1. rubidium tantalum telluride Rb3TaTe4 (space group I-43m): HSE03 calculated electronic band gap 1.89 eV
2. plutonium nickel silicide PuNi2Si2 (space group I4/mmm): HSE06 calculated electronic band gap 0.00 eV
3. Ni6BBi2 (space group Fm-3m): MS2 calculated electronic band gap 0.00 eV
4. titanium tin platinum selenide TiSnPtSe6 (space group P3m1): r2SCAN+rVV10 calculated electronic band gap 0.00 eV
5. lead tin sulfide Pb2SnS3 (space group Pmmn): sX-LDA calculated electronic band gap 0.87 eV
6. stannite Ag2ZnSiSe4: r2SCAN calculated electronic band gap 0.82 eV
7. Ni3AuIn2 intermetallic (space group P6/mmm), (0001)-plane biaxial strain: -1.6%: LDA calculated electronic band gap 0.00 eV
8. Hf3Ru4Al intermetallic (space group R-3m): LAK calculated electronic band gap 0.00 eV
9. ordered In0.75Ga0.25Bi (space group R-3m): HSE06 calculated electronic band gap 0.00 eV
10. Sc2PdCu intermetallic (space group Fm-3m): HSE06 calculated electronic band gap 0.00 eV
11. SnGe4SiN8 (space group Pm), +3.6% shear strain between [100] and [010]: HSE06@PBE calculated electronic band gap 3.33 eV
12. cubic ZrO2: HSE06@PBE calculated electronic band gap 5.42 eV [experiment: band gap = 5.8 eV (cubic fluorite, indirect)]
13. Al2SSe2 (space group Immm): HSE06 calculated electronic band gap 0.86 eV
14. Sc2In2SeS5 (space group Cm): B1WC calculated electronic band gap 1.95 eV
15. Cu3Pb (space group R-3m): PBEsol calculated electronic band gap 0.00 eV
16. barium cobalt platinum nitride Ba2CoPtN (space group P4/mmm), lattice fixed to that of Ca2CoPtN: revTPSS calculated electronic band gap 0.00 eV